Simulation summary

TASK predicts that K₄Na₂SbBi (P6̄m2) has a calculated minimum vertical band gap of 1.741 eV.
DFT-HSE06 gives Cs₂TlCl₅ (I4mm) (+0.75% uniaxial strain along [110]) a calculated minimum vertical band gap of 3.707 eV, a reciprocal of the direction-averaged inverse hole effective mass of 2.784 mₑ, a strain energy of 0.002 meV atom⁻¹ and a stress along the uniaxial loading direction (positive for tension) of 0.039 GPa.
DD-r2SCANH gives ZnAl₂SnN₄ (I4̄2m) a calculated minimum vertical band gap of 3.294 eV.
HSEsol+SOC gives C₂H₆Hg₂O₆S₂ (C2/c) (at 3 GPa) a calculated minimum vertical band gap of 4.273 eV.